DFT results

Compound; Space group; Method; Near-Fermi-level density of states (DOS, window half-width ≈ 0.4 eV) [states/eV per atom]; Near-E_F spin polarization [%]; Largest local spin magnetic moment μ_spin [Bohr magnetons]
SnFeMn; Pnma; DFT (PBEsol); 0.782; -36.32; 2.747